At the r2SCAN+rVV10 level, two-layer CuC₂S₂O₆F₆ (remark: this method failed a lab check: normal stiffness) shows a normal stiffness per unit area of 50.2 GPa/nm. At the r2SCAN+rVV10 level, two-layer Ti₂PTe₂ shows a normal stiffness per unit area of 47.8 GPa/nm, an in-plane interlayer spring constant per unit area (k_∥) of 15.6 GPa/nm and a van der Waals gap (nucleus to nucleus) of 3.43 Å. At the r2SCAN+rVV10 level, bilayer HfNBr (space group 59) (remark: this method failed a lab check: normal stiffness) shows a normal stiffness per unit area of 37.3 GPa/nm.